{"formula": "a-MoO3 surface (4.1 OH nm⁻²) representing the native oxide of molybdenum", "case": "tetrakis(ethylmethylamido)hafnium adsorbed, 1.46 nm² supercell", "xc": "r²SCAN+rVV10", "remark": "an electron probably moves on adsorption; one patch of a glass that a learned potential made", "dipole moment change per cell upon adsorption (positive end outward = positive) [e Å]": 1.26, "zero-point vibrational energy correction to E_ads [eV]": 0.05, "harmonic adsorption entropy at 250 °C and 1 bar [J/(mol K)]": -211}
{"formula": "hydroxylated anatase TiO2(001), with 4.7 terminal OH per nm²", "case": "etch step *Ti + *OH + HF(g) + HF(g) → *Ti-F + HF(g) + H2O(g) (HF turning OH into H2O, with a second HF as the proton's relay), 1.28 nm² cell", "xc": "ωB97M-V//r²SCAN+rVV10", "remark": "not checked against measurements", "total binding energy of the two co-adsorbed molecules before reaction (negative if bound) [eV]": -1.08, "energy of the separated products relative to the separated reactants, at the most favourable site found [eV]": -0.46}
{"formula": "amorphous In-Ga-Zn oxide (In:Ga:Zn = 1:1:4)", "case": "Zn atom (bonded to 5 O at 1.98 to 2.25 Å), defect-free, quenched sample 4", "xc": "HSE06 on r²SCAN geometries", "remark": "such values missed their lab check; a learned potential made the glass", "C_Q (e²qQ/h) of ⁶⁷Zn [MHz]": 29.9}
{"formula": "amorphous indium gallium zinc oxide with an atomic ratio of In:Ga:Zn = 4:2:3", "case": "O atom (bonded to 3 In; 3.98 Å from the defect) at an O vacancy holding one H (charge +1; as H on metal; the missing O was bonded to 3 In; nearest metals In at 2.1 Å, In at 2.2 Å, In at 2.4 Å, In at 3.1 Å and In at 3.2 Å)", "xc": "DFT (r2SCAN)", "remark": "not checked against measurements; a learned potential made the glass; without the cell's charged background, about 0.2 eV higher per unit of positive charge; with the core hole its sign may differ", "O 1s binding energy shift without final-state effects, relative to the O average in the defect-free film [eV]": -0.35, "initial-state O 1s core-level binding energy shift relative to the same atom in the defect-free structure [eV]": 0.04}
{"formula": "scandium-doped ZrO2, monoclinic P21/c polymorph, 6.25% cation-site substitution, 1.56% of O sites vacant as compensation", "case": "Zr30Sc2O63 SQS supercell, one configuration, matched to the polar phase's (001) plane at -1% biaxial strain, own lowest-energy orientation", "xc": "DFT (r2SCAN)", "remark": "not checked against measurements", "mean static dielectric constant at fixed strain": 19.2, "static εzz at fixed strain, z along the film normal, the long axis along z and the twofold axis normal to z": 16.5, "ε∞ (mean)": 4.82, "smallest principal value of εr^S (static)": 16.2, "median principal value of the static relative permittivity tensor, constant strain": 20.5, "highest principal component of the static clamped-strain permittivity": 20.8}
{"formula": "interstitial C solute atom at the Σ27 asymmetric grain boundary of bcc Mo, (1 -4 1)/(-11 -4 5), 35.4°", "case": "ML-potential energy ranking 43 of 67 (1 = lowest energy), solute loading 0.79 atoms per nm²", "xc": "DFT-PBEsol", "remark": "not checked against measurements", "ΔE_seg (reference: solute at its most stable site in bulk Mo, negative = favourable) [eV]": -0.64}
{"formula": "elementary step AlH2(N(CH3)3)* → AlH2* + N(CH3)3* over the Al/Ni-terminated NiAl(110) slab", "xc": "rev-vdW-DF2", "remark": "this method puts whole depositions too far uphill", "ΔE_rxn (species adsorbed separately) [eV]": 0.13}
{"formula": "a-SiCN:H with 39 at.% H (modeled as Si36N22C28H54)", "case": "reaction Si-N + NH3 → Si-NH2 + H-N of one molecule with one Si-N bond, for scission of one 1.77 Å bond chosen for a low saddle-point energy, between the attacked Si (bonded to 2 N, 2 C) and the leaving N (bonded to 1 H, 2 Si, at 116° and 118° to the bond)", "xc": "PBE0-D3(BJ) on r²SCAN+rVV10 geometries", "remark": "barely checked against measurements; the glass is a bond-switching model; probably about 0.2 eV too low, to judge by coupled cluster on molecules", "TS energy (relative to the isolated molecule and bare glass) [eV]": 0.70, "activation energy Ea from the lowest-energy pre-reaction state at the bond [eV]": 1.15}
{"formula": "electron-attachment-induced fragmentation of vapor-phase SnHBr into SnH⁻ and neutral Br", "xc": "PBE0-D3(BJ)//ωB97X-D3(BJ)", "remark": "not checked against measurements", "Eth (thermochemical, 0 K) [eV]": 2.13}
{"formula": "gaseous AlMe(NHtBu)", "case": "name: (tert-butylamido)(methyl)aluminium", "xc": "binary-encounter-Bethe (BEB) theory on Hartree-Fock orbitals with an ωB97M-V threshold", "remark": "not checked against measurements", "peak value of the total electron ionisation cross-section Q_ion [Å²]": 19.1, "electron energy at which the ionization cross section peaks [eV]": 70}
{"formula": "bixbyite indium sesquioxide", "case": "silicon–oxygen complex (Si_In–O_i), charge +2, spin 1/2, on the In site with 6 O at a mean 2.19 Å, about C1 symmetry, nucleus: In with 6 O at 2.07 to 2.49 Å, 3.09 Å from the atom with the most spin", "xc": "hybrid DFT (HSE06)", "remark": "the isotropic part lacks core polarization", "¹¹⁵In hyperfine A-tensor eigenvalue with the smallest absolute value [MHz]": -21.3, "indium-115 hyperfine tensor eigenvalue with the second-largest absolute value [MHz]": -29.3, "¹¹⁵In HFC tensor principal value of greatest magnitude [MHz]": -29.7}
{"formula": "amorphous InGaZnO4 of low density (4.75 g/cm³)", "case": "O atom (bonded to 2 In and 1 Zn at 1.96 to 2.08 Å), defect-free, quenched sample 5", "xc": "r²SCAN with semicore states", "remark": "such values missed their lab check; a learned potential made the glass", "¹⁷O quadrupolar coupling constant C_Q [MHz]": 4.28}
{"formula": "amorphous SiO2 with 4.1 OH/nm²", "case": "reaction O-H* + Ir(acac)3 → O-Ir(acac)2* + Hacac (Ir(acac)3 = tris(acetylacetonato)iridium) at a full inhibitor layer of (dimethylamino)trimethylsilane (bound by SiMe3(NMe2) + H* → SiC3H9* + C2H7N; 2.8 per nm²), A = 1.45 nm², P = 10 Pa", "xc": "transition-state theory on rev-vdW-DF2//r²SCAN+rVV10", "remark": "not checked against measurements; from a constrained structure, not a true saddle; one patch of a glass that a learned potential made; the slab has a lower form; with estimated vibrations", "log10 of the fraction of impinging molecules that react at 250 °C": -50.0}
{"formula": "polar Pca2₁ orthorhombic Hf0.5Zr0.5O2", "case": "(001) film, +2% biaxial strain, Hf16Zr16O64 SQS cell, homogeneous polarization switching via Pbcm with O crossing the cation planes", "xc": "r²SCAN+rVV10", "remark": "this method missed its lab check; real films switch at far lower fields", "intrinsic coercive field from max. dE/dP along the path, forward switching [MV/cm]": 15.0, "backward intrinsic coercive field (maximum-slope estimate from the switching path) [MV/cm]": 15.0}
{"formula": "dimer-reconstructed Si(100)-(2×1) surface with each dimer atom capped by one H", "case": "etch step (*Si)2(*SiH)SiH + Cl2(g) → (*Si)(*SiH)SiHCl + *SiCl (Cl2 breaking the Si-Si back bond), 1.18 nm² surface cell", "xc": "r²SCAN+rVV10", "remark": "not checked against measurements; other bonds change too", "reaction energy from the separated reactants to the product [eV]": -2.16}
{"formula": "α-AlF3 (01-12) surface with one additional AlF3 unit on it", "case": "ligand transfer F* + HCl → Cl* + HF, which hands Cl to the added Al atom (originally bonded to 5 F), 1.92 nm² surface cell", "xc": "HSE06-D3(BJ)//r²SCAN+rVV10", "remark": "not checked against measurements", "binding energy of the reactant on the surface before reaction (negative if bound) [eV]": -0.96, "reaction energy from the separated reactants to the separated products [eV]": 0.22, "energy of the adsorbed products relative to the separated reactants, before desorption [eV]": 0.02, "energy of the desorbed gaseous product relative to its adsorbed state [eV]": 0.20}